DFT results

Pr2Ti3O9 (Pnma) | r2SCAN | volume: 12.4 Å³ per atom
BaAg2SiSe4 (Ama2, #40) | HSE06 | calculated least direct gap: 2.59 eV
Pt4Ga3I (P4/mmm, #123) | r2SCAN+rVV10 | magnetic moment: 0.00 μB per atom
SrB3C3 (Pm-3n), (111) surface | r2SCAN | work function: 3.57 eV
Ca4Cu3Ga (Amm2) | PBEsol | shear modulus: 19 GPa | Young's modulus: 49 GPa
Na2(BH4)Cl (I41/a) | r2SCAN+rVV10 | shear modulus: 16 GPa | Young's modulus: 40 GPa
Na3Dy4Cu24NiO32 (R-3, #148) | r2SCAN+U | formation energy: -1.34 eV per atom
CsGaSe2-mC64 | HSE06 | calculated band gap: 2.98 eV
YTa3C4 (R-3m, #166), (01-18) slab | r2SCAN | adsorption energy of whole NH3 in r2SCAN: -1.01 eV
LiHg10MoSe4S8 (P1) | r2SCAN+rVV10 | largest atomic moment: 1.14 μB | magnetisation: 0.00 T | size of the spin polarisation at Fermi level: 0.00 % | lead of parallel spins over the best other order: -9 meV per magnetic atom
Mg3Si4H4Br6 (P-3m1, #164) | r2SCAN | magnetic moment: 0.00 μB per atom
Ca5Si2IF (I4/mcm, #140) | r2SCAN | magnetic moment: 0.00 μB per atom